First-principles data

* α-cristobalite SiO2(101) slab with 4.9 single Si–OH groups per square nanometer of surface, reaction O-H* + Ti(C5Me5)(OMe)3 → O-Ti(OMe)3* + C5Me5H (first ligand exchange), lateral cell size 1.63 nm²: HSE06-D3(BJ)//r2SCAN+rVV10 computed gap of the thin slab with its surface states (before the step) 7.75 eV, highest occupied level of the slab (before the step, relative to vacuum) -9.20 eV, lowest unoccupied level of the slab (before the step, relative to vacuum) -1.44 eV, computed gap of the thin slab with its surface states (at the transition state) 4.18 eV, computed gap of the thin slab with its surface states (after the step, with any gaseous product gone) 5.95 eV, highest occupied level of the slab (after the step, with any gaseous product gone, relative to vacuum) -8.03 eV